DFT results

crystal; symmetry; system; theory; remark; result
Sc4Ir2Pt; R-3m, No. 166; -; PET-MAD-S 1.6 (machine-learned potential); -; ΔEf -1.1 eV per atom
(0001) TaNi3 surface; P63/mmc, No. 194; 8.5 Å film; PBEsol; -; workfunction 5.0 eV
Ga2GeTe; I-42d, No. 122; -; r2SCAN; -; volume per atom 27 Å³/atom
GdCr2Si2; I4/mmm; (100) surface, 3.8 Å film; r2SCAN; -; "near-Fermi-level density of states (DOS, window half-width ≈ 0.2 eV) 0.488 states/eV per atom; max. atomic spin moment ms 6.933 Bohr magnetons"
(100) Sc2Al3Ge2 surface; C2/m, No. 12; 4.8 Å film; r2SCAN; -; surface formation energy 1.3 J m-2
Mg2NiO4; Cmmm, No. 65; -; PBEsol+DMFT; -; calculated band gap 1.5 eV
LaTiNi2Ge2; P-3m1, No. 164; -; r2SCAN; -; near-Fermi-level density of states (DOS, window half-width ≈ 0.2 eV) 0.592 states/eV per atom
Ru2GeSi; Fm-3m; (110) surface, 4.2 Å film; r2SCAN; -; workfunction 4.7 eV
Co2Zr3Ge4; C2/m, No. 12; -; mBEEF; doubtful: it includes the strain energy of another functional's geometry; ΔEf -0.7 eV per atom
AgSn2InTe4; P2/m, No. 10; neutral missing Ag atom, 32-atom cell; r²SCAN+SOC; -; near-Fermi-level density of states (DOS, window half-width ≈ 0.4 eV) 0.375 states/eV per atom
wurtzstannite CZTS; -; O atom occupying a S lattice site (site 3 of 3), 1 in 16; HSE06; -; substitution energy E_sub -0.4 eV
ZrTiPd2; P4/mmm; -; r2SCAN; -; K0 152 GPa
(111) USn3 surface; Pm-3m, No. 221; 7.9 Å film; LDA; "not the ground state; doubtful"; near-Fermi-level density of states (DOS, window half-width ≈ 0.2 eV) 2.509 states/eV per atom
ScAu3O6; P-1, No. 2; Zn atom occupying an Au lattice site (site 1 of 3), 1 in 9; rVV10; doubtful: it includes the strain energy of another functional's geometry; substitution energy E_sub -1.6 eV
ScNbCo2; P4/mmm, No. 123; -; r2SCAN; doubtful: it includes the strain energy of another functional's geometry; ΔEf -0.2 eV per atom
(101) Sc3Au2Cu surface; P4/mmm, No. 123; 9.4 Å film; r²SCAN+SOC; -; near-Fermi-level density of states (DOS, window half-width ≈ 0.2 eV) 0.762 states/eV per atom
(010) Cd3Zn2S3Te2 surface; Cm, No. 8; 4.2 Å film; HSE06; -; "mean nearest-neighbour distance 2.413 Å; film thickness (nucleus to nucleus) 3.207 Å; shortest nearest-neighbor distance 2.252 Å"
Cd2ZnS3; P63mc; (10-10) surface, 6.9 Å film; HSE06; -; VBM depth below vacuum 6.5 eV
(110) Ir2Si surface; Fm-3m, No. 225; 11.9 Å film; HSE06; doubtful; near-Fermi-level density of states (DOS, window half-width ≈ 0.2 eV) 0.446 states/eV per atom
Ag2Ga2GeO6; C2/m, No. 12; -; r2SCAN; -; "D_calc 6.228 g cm⁻³; mean nearest-neighbour distance 1.955 Å; lattice parameter a 5.088 Å; lattice constant b 8.830 Å; c 6.351 Å; cell angle beta (conventional cell) 101.7 degrees"
Mg2SiTe4; I-42m, No. 121; As atom occupying a Te lattice site, 1 in 20; AM05; doubtful: it includes the strain energy of another functional's geometry; substitution energy E_sub 1.3 eV
SrCaTi2O6; I-42m, No. 121; neutral missing Ca atom, 40-atom cell, from the pure elements; r2SCAN; -; formation energy 9.5 eV
(001) Ba3Si2As4 surface; C2/c, No. 15; 6.5 Å film; HISS+SOC; -; calculated smallest direct gap 1.534 eV
Mg4SiGeSe8; F-43m, No. 216; -; PET-MAD-S 1.6 (machine-learned potential); -; volume per atom 23 Å³/atom